At the LDA level, an antiparallel bilayer of WSi2N4 midway between AbBcBbA BaAcAaB and AbBcBbA CbBaBbC stacking (stacking written from the bottom layer up, anion sites capitalized) (remark: not checked against measurements) shows an energy relative to AbBcBbA BaAcAaB stacking of 32.62 meV per unit cell and a van der Waals gap (distance between facing atomic planes) of 3.117 Å.
According to HSE06-D3(BJ) on r2SCAN+rVV10 geometries, an antiparallel bilayer of MoSi2N4 midway between AbBcBbA BaAcAaB and AbBcBbA CbBaBbC stacking (stacking written from the bottom layer up, anion sites capitalized) (remark: not checked against measurements; sensitive to the layer spacing, which this method didn't relax) has an energy relative to AbBcBbA BaAcAaB stacking of 47.09 meV per unit cell.